First-principles data

According to RPBE on r²SCAN geometries, Si at an W site in a-WN (averaged over sites) (remark: not checked against measurements; a learned potential made the glass; some hops don't start from their lowest state; some hops differ from the host atom's; sites were chosen for an easy hop of the host's atom) has a binding energy to a neighbouring W vacancy (positive if they attract) of 0.12 eV and an activation energy of the vacancy hop relative to W's own (barrier difference less binding) of -1.04 eV.

At the DFT (r2SCAN) level, Rh at an W site in a-W2N (averaged over sites) (remark: not checked against measurements; a learned potential made the glass; sites were chosen for an easy hop of the host's atom) shows a binding energy to a neighbouring W vacancy (positive if they attract) of 0.04 eV, a barrier to hop into a neighbouring W vacancy of 1.53 eV and an activation energy of the vacancy hop relative to W's own (barrier difference less binding) of -0.16 eV.

At the RPBE on r²SCAN geometries level, Sn at an W site in a-WN (averaged over sites) (remark: not checked against measurements; a learned potential made the glass; only 2 sites gave a value; sites were chosen for an easy hop of the host's atom) shows a binding energy to a neighbouring W vacancy (positive if they attract) of 0.40 eV and an activation energy of the vacancy hop relative to W's own (barrier difference less binding) of -1.23 eV.

At the RPBE on r²SCAN geometries level, W-site V in amorphous W2N (averaged over sites) (remark: not checked against measurements; a learned potential made the glass; sites were chosen for an easy hop of the host's atom) shows a binding energy to a neighbouring W vacancy (positive if they attract) of -0.11 eV, a barrier to hop into a neighbouring W vacancy of 1.07 eV and an activation energy of the vacancy hop relative to W's own (barrier difference less binding) of -0.42 eV.

According to PBEsol on r²SCAN geometries, Ti at an W site in a-W2N (averaged over sites) (remark: not checked against measurements; a learned potential made the glass; sites were chosen for an easy hop of the host's atom) has a binding energy to a neighbouring W vacancy (positive if they attract) of 0.05 eV and an activation energy of the vacancy hop relative to W's own (barrier difference less binding) of -0.89 eV.

According to DFT (r2SCAN), Na at an W site in a-W4N (averaged over sites) (remark: not checked against measurements; a learned potential made the glass; some hops differ from the host atom's; only 1 site gave a value; sites were chosen for an easy hop of the host's atom) has a binding energy to a neighbouring W vacancy (positive if they attract) of 1.64 eV.

According to PBEsol on r²SCAN geometries, Cu at an W site in a-WSi2 (averaged over sites) (remark: not checked against measurements; a learned potential made the glass; some hops differ from the host atom's; sites were chosen for an easy hop of the host's atom) has a binding energy to a neighbouring W vacancy (positive if they attract) of 0.23 eV and an activation energy of the vacancy hop relative to W's own (barrier difference less binding) of -1.57 eV.

According to RPBE on r²SCAN geometries, Cu at an W site in a-W4N (averaged over sites) (remark: not checked against measurements; a learned potential made the glass; sites were chosen for an easy hop of the host's atom) has a binding energy to a neighbouring W vacancy (positive if they attract) of 0.10 eV, a barrier to hop into a neighbouring W vacancy of 0.39 eV and an activation energy of the vacancy hop relative to W's own (barrier difference less binding) of -0.45 eV.

According to DFT (r2SCAN), Rh at an W site in a-W64B20N16 (averaged over sites) (remark: not checked against measurements; a learned potential made the glass; sites were chosen for an easy hop of the host's atom) has a binding energy to a neighbouring W vacancy (positive if they attract) of 0.12 eV, a barrier to hop into a neighbouring W vacancy of 0.70 eV and an activation energy of the vacancy hop relative to W's own (barrier difference less binding) of -0.30 eV.

According to PBEsol on r²SCAN geometries, Pt on W's site in amorphous W2N (mean over sites) (remark: not checked against measurements; a learned potential made the glass; some hops differ from the host atom's; sites were chosen for an easy hop of the host's atom) has a binding energy to a neighbouring W vacancy (positive if they attract) of 0.09 eV.

According to PBEsol on r²SCAN geometries, In on W's site in amorphous WN (mean over sites) (remark: not checked against measurements; a learned potential made the glass; only 1 site gave a value; sites were chosen for an easy hop of the host's atom) has a binding energy to a neighbouring W vacancy (positive if they attract) of 0.65 eV and an activation energy of the vacancy hop relative to W's own (barrier difference less binding) of -1.99 eV.

At the RPBE on r²SCAN geometries level, Mo at an W site in a-W64B20N16 (averaged over sites) (remark: not checked against measurements; a learned potential made the glass; sites were chosen for an easy hop of the host's atom) shows a binding energy to a neighbouring W vacancy (positive if they attract) of 0.02 eV, a barrier to hop into a neighbouring W vacancy of 0.63 eV and an activation energy of the vacancy hop relative to W's own (barrier difference less binding) of -0.15 eV.

According to RPBE on r²SCAN geometries, In at an W site in a-W2N (averaged over sites) (remark: not checked against measurements; a learned potential made the glass; some hops differ from the host atom's; sites were chosen for an easy hop of the host's atom) has a binding energy to a neighbouring W vacancy (positive if they attract) of 0.50 eV.

According to RPBE on r²SCAN geometries, Ir on W's site in amorphous W2C (mean over sites) (remark: not checked against measurements; a learned potential made the glass; sites were chosen for an easy hop of the host's atom) has a binding energy to a neighbouring W vacancy (positive if they attract) of -0.16 eV, a barrier to hop into a neighbouring W vacancy of 0.48 eV and an activation energy of the vacancy hop relative to W's own (barrier difference less binding) of -0.18 eV.

According to DFT (r2SCAN), Al on W's site in amorphous W36Si14N50 (mean over sites) (remark: not checked against measurements; a learned potential made the glass; only 1 site gave a value; sites were chosen for an easy hop of the host's atom) has a binding energy to a neighbouring W vacancy (positive if they attract) of 0.50 eV and an activation energy of the vacancy hop relative to W's own (barrier difference less binding) of -0.89 eV.

According to PBEsol on r²SCAN geometries, Ir on W's site in amorphous Ru46W28N26 (mean over sites) (remark: not checked against measurements; a learned potential made the glass; only 2 sites gave a value; sites were chosen for an easy hop of the host's atom) has a binding energy to a neighbouring W vacancy (positive if they attract) of 0.07 eV.

According to PBEsol on r²SCAN geometries, Ru at an W site in a-WN (averaged over sites) (remark: not checked against measurements; a learned potential made the glass; some hops differ from the host atom's; sites were chosen for an easy hop of the host's atom) has a binding energy to a neighbouring W vacancy (positive if they attract) of -0.09 eV and an activation energy of the vacancy hop relative to W's own (barrier difference less binding) of -0.34 eV.

According to RPBE on r²SCAN geometries, Rh at an W site in a-Ni55W45 (averaged over sites) (remark: not checked against measurements; a learned potential made the glass; only 1 site gave a value; sites were chosen for an easy hop of the host's atom) has a binding energy to a neighbouring W vacancy (positive if they attract) of 0.11 eV and a barrier to hop into a neighbouring W vacancy of 0.55 eV.

According to DFT (r2SCAN), Ti on W's site in amorphous W36Si14N50 (mean over sites) (remark: not checked against measurements; a learned potential made the glass; some hops don't start from their lowest state; sites were chosen for an easy hop of the host's atom) has a binding energy to a neighbouring W vacancy (positive if they attract) of 0.02 eV, a barrier to hop into a neighbouring W vacancy of 0.86 eV and an activation energy of the vacancy hop relative to W's own (barrier difference less binding) of -0.49 eV.

At the DFT (r2SCAN) level, Na at an W site in a-W2N (averaged over sites) (remark: not checked against measurements; a learned potential made the glass; only 1 site gave a value; sites were chosen for an easy hop of the host's atom) shows a binding energy to a neighbouring W vacancy (positive if they attract) of 0.56 eV, a barrier to hop into a neighbouring W vacancy of 0.17 eV and an activation energy of the vacancy hop relative to W's own (barrier difference less binding) of -2.18 eV.

According to DFT (r2SCAN), Na at an W site in a-W2C (averaged over sites) (remark: not checked against measurements; a learned potential made the glass; only 2 sites gave a value; sites were chosen for an easy hop of the host's atom) has a binding energy to a neighbouring W vacancy (positive if they attract) of -0.16 eV.

According to RPBE on r²SCAN geometries, Rh on W's site in amorphous W36Si14N50 (mean over sites) (remark: not checked against measurements; a learned potential made the glass; some hops differ from the host atom's; only 2 sites gave a value; sites were chosen for an easy hop of the host's atom) has a binding energy to a neighbouring W vacancy (positive if they attract) of 0.14 eV.

According to DFT (r2SCAN), Bi on W's site in amorphous WN (mean over sites) (remark: not checked against measurements; a learned potential made the glass; some hops differ from the host atom's; only 2 sites gave a value; sites were chosen for an easy hop of the host's atom) has a binding energy to a neighbouring W vacancy (positive if they attract) of 1.06 eV.

According to DFT (r2SCAN), Ir at an W site in a-W50Si20N30 (averaged over sites) (remark: not checked against measurements; a learned potential made the glass; the glass settled further at some sites; sites were chosen for an easy hop of the host's atom) has a binding energy to a neighbouring W vacancy (positive if they attract) of 0.35 eV.

According to RPBE on r²SCAN geometries, Al at an W site in a-WN (averaged over sites) (remark: not checked against measurements; a learned potential made the glass; only 1 site gave a value; sites were chosen for an easy hop of the host's atom) has a binding energy to a neighbouring W vacancy (positive if they attract) of -0.59 eV and an activation energy of the vacancy hop relative to W's own (barrier difference less binding) of -0.98 eV.

According to RPBE on r²SCAN geometries, Ru at an W site in a-W50Si20N30 (averaged over sites) (remark: not checked against measurements; a learned potential made the glass; sites were chosen for an easy hop of the host's atom) has a binding energy to a neighbouring W vacancy (positive if they attract) of 0.16 eV, a barrier to hop into a neighbouring W vacancy of 1.20 eV and an activation energy of the vacancy hop relative to W's own (barrier difference less binding) of -0.34 eV.

At the PBEsol on r²SCAN geometries level, Ru on W's site in amorphous W4N (mean over sites) (remark: not checked against measurements; a learned potential made the glass; sites were chosen for an easy hop of the host's atom) shows a binding energy to a neighbouring W vacancy (positive if they attract) of -0.10 eV, a barrier to hop into a neighbouring W vacancy of 0.69 eV and an activation energy of the vacancy hop relative to W's own (barrier difference less binding) of 0.12 eV.

According to PBEsol on r²SCAN geometries, Zr at an W site in a-W2N (averaged over sites) (remark: not checked against measurements; a learned potential made the glass; some hops differ from the host atom's; sites were chosen for an easy hop of the host's atom) has a binding energy to a neighbouring W vacancy (positive if they attract) of 0.46 eV.

According to DFT (r2SCAN), P on W's site in amorphous WN (mean over sites) (remark: not checked against measurements; a learned potential made the glass; some hops don't start from their lowest state; only 2 sites gave a value; sites were chosen for an easy hop of the host's atom) has a binding energy to a neighbouring W vacancy (positive if they attract) of 0.08 eV and an activation energy of the vacancy hop relative to W's own (barrier difference less binding) of -1.08 eV.

According to RPBE on r²SCAN geometries, Mg at an W site in a-W2C (averaged over sites) (remark: not checked against measurements; a learned potential made the glass; only 2 sites gave a value; sites were chosen for an easy hop of the host's atom) has a binding energy to a neighbouring W vacancy (positive if they attract) of -0.05 eV.

At the PBEsol on r²SCAN geometries level, Si on W's site in amorphous W36Si14N50 (mean over sites) (remark: not checked against measurements; a learned potential made the glass; the glass settled further at some sites; some hops differ from the host atom's; sites were chosen for an easy hop of the host's atom) shows a binding energy to a neighbouring W vacancy (positive if they attract) of 0.45 eV.

According to RPBE on r²SCAN geometries, Al at an W site in a-Ta40W35Si25 (averaged over sites) (remark: not checked against measurements; a learned potential made the glass; only 1 site gave a value; sites were chosen for an easy hop of the host's atom) has a binding energy to a neighbouring W vacancy (positive if they attract) of 0.04 eV, a barrier to hop into a neighbouring W vacancy of 1.64 eV and an activation energy of the vacancy hop relative to W's own (barrier difference less binding) of -0.98 eV.